Calculated properties

compound & case & theory & remark & result \\
\hline
In(OH)2(H2O)–AsH2 + H2O (aqueous In–As cleavage, InAs cluster model) & with 1 more explicit water, in pure H2O, by hydrolysis & ωB97M-V/C-PCM//B3LYP-D4 & this method missed its lab check; the metal has fewer neighbors than in many solids, so may react far more easily than its film; the metal may hold too few waters; ωB97M-V's barriers on metals are below measured ones & Gibbs free energy of activation ΔG‡ at 25 °C for the greatest climb from the reactants or any previously reached minimum 120.6 kJ/mol; log10 k (Eyring, per bond, k in s⁻¹, 25 °C, pure water) -8.3 \\
aqueous cleavage of the Si-O bond of Si-OH at a corner of the cube Si8O12, whose other corners bear H (a cluster model of SiO2) by F⁻ & extra explicit waters: 3, etchant: 1 M, mechanism: associative & r2SCAN-D4/SMD//B3LYP-D4 & this method missed its lab check & Gibbs free energy of activation ΔG‡ at 25 °C for the greatest climb from the reactants or any previously reached minimum 99.5 kJ/mol; log₁₀(k_TST/s⁻¹) per bond (25 °C, [etchant] = 1 M) -4.6 \\
Si–Ge oxidation by HO2⁻(aq) in SiGe modeled as the SiH2(GeH3)-GeH3 cluster & no additional explicit water molecules, 1 M etchant, stepwise oxidation & LC-ωPBE-D3(BJ)/SMD//B3LYP-D4 & this method missed its lab check; another path, with a much lower barrier, may be taken instead; with so few waters the barrier may be far off; ωB97M-V's barriers for Ge and SiGe are far above those from measured etch rates & Gibbs free energy of activation ΔG‡ at 25 °C for the greatest climb from the reactants or any previously reached minimum 43.7 kJ/mol; log₁₀(k_TST/s⁻¹) per bond (25 °C, [etchant] = 1 M) 5.1 \\
HF2⁻-mediated Zr–O bond scission in the ZrO2 model cluster Zr(OH)3-OZr(OH)3 in water & 1 further explicit water, etchant at 1 M, pathway in which the metal is attacked first by the new group & ωB97M-V/C-PCM//B3LYP-D4 & this method missed its lab check; the metal has fewer neighbors than in many solids, so may react far more easily than its film; the metal may hold too few waters; with so few waters the barrier may be far off; ωB97M-V's barriers on metals are below measured ones; forms with a further bridge, which can be much lower, were left out & Gibbs free energy of activation ΔG‡ at 25 °C for the greatest climb from the reactants or any previously reached minimum 69.7 kJ/mol; log₁₀(k_TST/s⁻¹) per bond (25 °C, [etchant] = 1 M) 0.6 \\
Si–O scission (cluster: Si(CH3)(OH)2-OSi(OH)3, model for: low-k SiCOH, etchant: aq. H3PO4 with H3O⁺) & associative reaction path, 1 M etchant as a preformed complex, 3 added explicit waters & ωB97M-V/SMD//B3LYP-D4 & this method missed its lab check & Gibbs free energy of activation ΔG‡ at 25 °C for the greatest climb from the reactants or any previously reached minimum 78.6 kJ/mol; lg(k/s⁻¹) per bond from Eyring theory at 25 °C and c(preassociated etchant) = 1 mol/L -1.0 \\
the aqueous cleavage of the Si-Si bond of SiH-Si at a corner of a ten-atom cage cut from silicon and capped with H, as on a (111) face (a cluster model of silicon) by water (helped by NH3) & 3 further explicit waters, etchant at 1 mol/L, direct path with no adduct & ωB97M-V/SMD//B3LYP-D4 & this method missed its lab check & Gibbs free energy of activation ΔG‡ at 25 °C for the greatest climb from the reactants or any previously reached minimum 88.8 kJ/mol; log₁₀(k_TST/s⁻¹) per bond (25 °C, [etchant] = 1 M) -2.8; log k2 (Eyring, per bond, k2 in M⁻¹ s⁻¹, 25 °C, infinite dilution) -2.8 \\
acetic-acid-assisted hydrolysis of the Si-O bond in SiF3-OSiH3, a cluster model of SiO2, in aqueous solution & microsolvated by 3 extra waters, 1 mol/L etchant, associative route, not the most favorable path found & PBE0-D3(BJ)/SMD//B3LYP-D4 & this method missed its lab check; rough, as a constrained structure stands in for a saddle & Gibbs free energy of activation ΔG‡ at 25 °C for the greatest climb from the reactants or any previously reached minimum 32.6 kJ/mol \\
the aqueous cleavage of the Ge-O bond of Ge(OH)3-OGe(OH)3 (a cluster model of GeO2) by HF & 1 further explicit water, etchant at 1 mol/L, an alternative to the lowest path found, associative path & ωB97M-V/SMD//B3LYP-D4 & this method missed its lab check & Gibbs free energy of activation ΔG‡ at 25 °C for the greatest climb from the reactants or any previously reached minimum 40.3 kJ/mol \\
aqueous oxidation of the Ge-H bond of GeH3-H by peracetic acid with HF & +3 explicit H2O, [preassociated etchant] = 1 M, one-step oxidation & ωB97M-V/C-PCM//B3LYP-D4 & this method missed its lab check; B3LYP-D4 and ωB97M-V disagree, so the saddle may be misplaced; probably too high, as this functional overestimates saddles with a long O-O bond; ωB97M-V's barriers for Ge and SiGe are far above those from measured etch rates & Gibbs free energy of activation ΔG‡ at 25 °C for the greatest climb from the reactants or any previously reached minimum 147.2 kJ/mol; lg(k/s⁻¹) per bond from Eyring theory at 25 °C and c(preassociated etchant) = 1 mol/L -13.0 \\
aqueous oxidation of the Si-Ge bond in SiH(GeH3)(OH)-GeH3, a cluster model of SiGe, by peracetic acid with HF & 1 mol dm⁻³ preassociated etchant, 3 further water molecules treated explicitly, oxidation in more than one elementary step & ωB97M-V/C-PCM//B3LYP-D4 & this method missed its lab check; ωB97M-V's barriers for Ge and SiGe are far above those from measured etch rates & Gibbs free energy of activation ΔG‡ at 25 °C for the greatest climb from the reactants or any previously reached minimum 82.4 kJ/mol; lg(k/s⁻¹) per bond from Eyring theory at 25 °C and c(preassociated etchant) = 1 mol/L -1.6 \\
aqueous cleavage of the Si-O bond of Si(CH3)2-O in the ring Si(CH3)2O(SiH2O) (a cluster model of a low-k organosilicate) by water (helped by H3PO4) & extra explicit waters: 3, etchant: 1 M, mechanism: associative & ωB97M-V/SMD//B3LYP-D4 & this method missed its lab check & Gibbs free energy of activation ΔG‡ at 25 °C for the greatest climb from the reactants or any previously reached minimum 46.8 kJ/mol; log₁₀(k_TST/s⁻¹) per bond (25 °C, [etchant] = 1 M) 4.6; log k2 (Eyring, per bond, k2 in M⁻¹ s⁻¹, 25 °C, infinite dilution) 4.6 \\
the aqueous oxidation of the Ge-Ge bond of GeH(GeH3)(OH)-GeH3 (a cluster model of germanium) by H2SO5 & 3 further explicit waters, etchant at 1 mol/L, its parts already together, an alternative to the lowest path found, one-step oxidation & ωB97M-V/SMD//B3LYP-D4 & this method missed its lab check; probably too high, as this functional overestimates saddles with a long O-O bond; ωB97M-V's barriers for Ge and SiGe are far above those from measured etch rates & Gibbs free energy of activation ΔG‡ at 25 °C for the greatest climb from the reactants or any previously reached minimum 109.9 kJ/mol \\